Simulation summary

## Cl at the Σ5 (310)[001] symmetric tilt grain boundary in fcc Ir, one solute atom per 0.94 nm²
PBEsol results
remark: only its sign in r2SCAN was checked against measurements
change in ideal work of separation per segregant atom, Rice-Wang thermodynamic model, segregant remaining at its as-fractured site (negative if embrittling): -3.75 eV

## substitutional C on Si sites at the Σ11 (113)[11̄0] symmetric tilt grain boundary of fluorite-type CoSi₂, 1 solute atom per 0.94 nm²
r2SCAN results
remark: not checked against measurements; the host has moments that may be an artifact; the fracture surfaces are metastable
change in ideal work of separation per segregant atom, Rice-Wang thermodynamic model, segregant remaining at its as-fractured site (negative if embrittling): 0.54 eV
change in work of separation per area, solute retained at the site exposed by cleavage: 0.09 J m-2
surface binding energy of the solute with respect to a substitutional site in bulk CoSi₂, solute left in place on cleavage, negative for binding: -0.85 eV

## Mn at the coherent interface of Cu(111) with two sheets of h-BN, one solute atom per 0.66 nm², matched at 1:1 surface cells, rotated by 0°, BN strained by 0.7% and 0.7%
r²SCAN+rVV10 results
remark: the same calculation in r2SCAN missed its lab check; an idealized interface, with no sites tried inside the BN; includes a transfer of charge that parted faces wouldn't have
Rice-Wang strengthening energy per solute atom (positive = strengthening, negative = embrittling), solute remaining on the BN surface: 3.32 eV
solute effect on work of separation, ΔW_sep per unit area, solute on the BN cleavage surface: 0.81 J m-2

## C impurity at the (101̄2) symmetric tilt boundary with [12̄10] tilt axis in hexagonal close-packed Ru, 1 solute atom per 0.69 nm²
r2SCAN results
remark: only its sign was checked against measurements
solute-induced change in the work of separation per solute atom in the Rice-Wang model, lowest-energy site on either fracture surface (negative = embrittling): -1.09 eV
change in work of separation per unit area (solute at its most stable site on either fracture surface): -0.25 J m-2